Calculated properties

LDA on rescaled PBEsol geometries gives the ledge along [010] on the (100)-oriented surface of Cu [Fm3̄m, No. 225] (unreconstructed, one layer high) (remark: not checked against measurements; not resolved from the numerical error) an A in the step energy per length β(w) = β0 + A/w² (w = terrace width) of 121 meV Å.
PBEsol gives the A step (close-packed, with a square microfacet) on the (111) surface of Rh [Fm-3m] (unreconstructed, one layer high) (remark: not checked against measurements; not resolved from the numerical error) an A in the step energy per length β(w) = β0 + A/w² (w = terrace width) of 194 meV Å.
PBEsol predicts that the open step edge parallel to [112̄] between (111) terraces of Al [Fm3̄m, No. 225] (unreconstructed, one layer high) (remark: not checked against measurements; not resolved from the numerical error) has an A in the step energy per length β(w) = β0 + A/w² (w = terrace width) of 36 meV Å.
r2SCAN+rVV10 on rescaled PBEsol geometries gives the ledge along [11̄1] on the (110)-oriented surface of W [Im3̄m, No. 229] (unreconstructed, one layer high) (remark: not checked against measurements; not resolved from the numerical error) an A in the step energy per length β(w) = β0 + A/w² (w = terrace width) of 47 meV Å.
r2SCAN+rVV10 on rescaled PBEsol geometries gives the ledge along [11̄1] on the (110)-oriented surface of Mo [Im3̄m, No. 229] (unreconstructed, one layer high) (remark: not checked against measurements; not resolved from the numerical error) an A in the step energy per length β(w) = β0 + A/w² (w = terrace width) of -137 meV Å.
r2SCAN+rVV10 on rescaled PBEsol geometries gives a step running parallel to [010] on Al-terminated (100) terraces of RuAl [Pm3̄m, No. 221] (unreconstructed, one layer high) (remark: not checked against measurements; not resolved from the numerical error) an A in the step energy per length β(w) = β0 + A/w² (w = terrace width) of 234 meV Å.